DFT results

Within r2SCAN meta-GGA, BiCu<sub>4</sub>Ba<sub>2</sub>Sb<sub>3</sub> in P-4m2, No. 115 is found to have an elastic tensor component C<sub>11</sub> of 89.9 GPa, an elastic tensor component C<sub>12</sub> of 50.4 GPa, an elastic tensor component C<sub>13</sub> of 45.0 GPa, an elastic tensor component C<sub>33</sub> of 94.6 GPa, an elastic tensor component C<sub>44</sub> of 33.8 GPa and an elastic tensor component C<sub>66</sub> of 33.4 GPa.
Bi<sub>3</sub>Nb<sub>12</sub>Sb in Pmmm, No. 47 was studied in r2SCAN meta-GGA, where its elastic tensor component C<sub>44</sub> equals 59.7 GPa, its elastic tensor component C<sub>55</sub> equals 59.6 GPa and its elastic tensor component C<sub>66</sub> equals 59.2 GPa.
CuAgZn6 in P-6m2 was studied in r2SCAN meta-GGA, where its D(E<sub>F</sub>) equals 0.21 per eV per atom.
argyrodite-type TiAg<sub>8</sub>S<sub>6</sub> was studied in r2SCAN meta-GGA, where its hole eff. mass (b direction) equals 2.9 m_0, its hole effective mass along [001] equals 3.1 m_0 and its m*<sub>h</sub>,a equals 5.4 m_0.
Within HSE06 hybrid DFT, Y<sub>2</sub>LaCs<sub>3</sub>S<sub>6</sub> in C2/m, No. 12 is found to have a calculated E<sub>g</sub>^dir of 3.40 eV and a calculated E<sub>gap</sub> with SO coupling of 3.12 eV.
NiMgB<sub>4</sub> in Cmmm, No. 65 was studied in r2SCAN meta-GGA, where its interband ε<sub>2</sub> at 0.5 eV equals 22, its interband ε<sub>2</sub> at 0.75 eV equals 16, its interband ε<sub>2</sub> at 1 eV equals 12, its interband ε<sub>2</sub> at 1.25 eV equals 10, its interband ε<sub>2</sub> at 1.5 eV equals 10 and its interband ε<sub>2</sub> at 2 eV equals 12.
Within r²SCAN+U, MoFeF<sub>5</sub> in C2/c, No. 15 is found to have a Curie point T<sub>c</sub> of 45 K, a mean-field ordering temperature of 73 K, a Weiss constant θ of -81 K, an energy width of the spin-wave spectrum of 14 meV, a spin-wave stiffness coefficient of 110 meV Å² and an exchange stiffness coefficient of 0.43 pJ/m.
Within r2SCAN meta-GGA, Co<sub>3</sub>Y<sub>2</sub>Si in R-3m, No. 166 is found to have a width of the hyperbolic region of 0.00 eV and a mean imaginary part of the interband dielectric function from 800 to 2500 nm of 45.
Within r2SCAN meta-GGA, Sm<sub>3</sub>SbO<sub>3</sub> in C2/m, No. 12 is found to have an elastic tensor component C<sub>11</sub> of 153 GPa, an elastic tensor component C<sub>12</sub> of 76.9 GPa, an elastic tensor component C<sub>13</sub> of 62.6 GPa, an elastic tensor component C<sub>22</sub> of 189 GPa, an elastic tensor component C<sub>23</sub> of 75.3 GPa and an elastic tensor component C<sub>33</sub> of 144 GPa.
CsRb<sub>2</sub>KTe<sub>2</sub>O<sub>6</sub> in P321, No. 150 was studied in r2SCAN meta-GGA, where its effective mass of electrons in the (001) plane equals 0.98 m_0 and its electron m* (∥ c) equals 2.3 m_0.
PaPtCu in P63/mmc was studied in r2SCAN meta-GGA, where its first-neighbor distance r(Pt–Cu) equals 2.57 Å and its first-neighbor distance r(Pa–Cu) equals 3.02 Å.
Zn<sub>2</sub>NaRb<sub>3</sub>F<sub>9</sub> in P-3m1, No. 164 was studied in r2SCAN meta-GGA, where its number of electrons in occupied 4p states per Rb atom equals 6.0, its centroid of the occupied Rb 4p PDOS (E<sub>F</sub> = 0) equals -7.16 eV, its number of electrons in occupied 3d states per Zn atom equals 9.8, its centroid of the occupied Zn 3d PDOS (E<sub>F</sub> = 0) equals -4.04 eV, its number of electrons in occupied 2p states per F atom equals 5.8 and its centroid of the occupied F 2p PDOS (E<sub>F</sub> = 0) equals -1.81 eV.
Within r2SCAN meta-GGA, SrBiO<sub>4</sub>B in C2/m, No. 12 is found to have an average volume of strontium atoms by Bader partitioning of 17.1 Å3, an average volume of bismuth atoms by Bader partitioning of 18.9 Å3, an average volume of boron atoms by Bader partitioning of 1.5 Å3 and an average volume of oxygen atoms by Bader partitioning of 15.2 Å3.
HfTiSbAs in P-3m1 was studied in r2SCAN meta-GGA, where its shear elastic modulus equals 63.9 GPa, its Young's modulus equals 162 GPa, its negative ratio of transverse to axial strain equals 0.27, its density equals 8.60 g cm⁻³, its bulk modulus B equals 115 GPa and its universal anisotropy factor A<sub>U</sub> equals 1.1.
Mn<sub>4</sub>BaSb<sub>12</sub> in Im-3, No. 204 was studied in r²SCAN+rVV10, where its Ba 5d PDOS at E<sub>F</sub> (states/eV/Ba atom) equals 0.51, its Mn 3d PDOS at E<sub>F</sub> (states/eV/Mn atom) equals 0.70, its Sb 5s PDOS at E<sub>F</sub> (states/eV/Sb atom) equals 0.043 and its Sb 5p PDOS at E<sub>F</sub> (states/eV/Sb atom) equals 0.33.
Within r2SCAN meta-GGA, RuAgCl<sub>6</sub> in R-3, No. 148 is found to have a valence-band hole effective mass within the ab plane of 4.0 m_0 and a hole effective mass along [001] of 7.0 m_0.